{"compound": "trigonal BAl3N4", "space_group": "P3m1, trigonal", "method": "DFT-PBE", "D_calc [g cm⁻³]": 3.217, "average nearest-neighbour interatomic distance [Å]": 1.770, "lattice constant a [Å]": 3.011, "lattice constant c [Å]": 9.714, "B-site bond length averaged over the 4 nearest neighbours [Å]": 1.742}
{"compound": "tetragonal ZrSiO4", "space_group": "P-4m2, tetragonal", "experimental value": "ZrSiO4 (zircon, I41/amd): density 4.6 g/cm³ (pycnometry)", "method": "DFT (LDA)", "D_calc [g cm⁻³]": 5.215, "average nearest-neighbour interatomic distance [Å]": 1.875, "lattice constant a [Å]": 3.300, "lattice constant c [Å]": 5.360, "Si-site bond length averaged over the 8 nearest neighbours [Å]": 2.076}
{"compound": "rhombohedral HfTi3CP3", "space_group": "R3m, rhombohedral", "method": "DFT-PBE", "D_calc [g cm⁻³]": 6.022, "average nearest-neighbour interatomic distance [Å]": 2.406, "lattice constant a [Å]": 3.423, "lattice constant c [Å]": 34.82, "P-site bond length averaged over the 6 nearest neighbours [Å]": 2.523}
{"compound": "tetragonal Ta-Be compound Ta2Be", "space_group": "I4/mcm, tetragonal", "experimental value": "a = 5.99, c = 4.85 Å (CuAl2 type)", "method": "DFT-PBEsol", "D_calc [g cm⁻³]": 14.19, "average nearest-neighbour interatomic distance [Å]": 2.509, "lattice constant a [Å]": 5.991, "lattice constant c [Å]": 4.837, "Be-site bond length averaged over the 10 nearest neighbours [Å]": 2.527}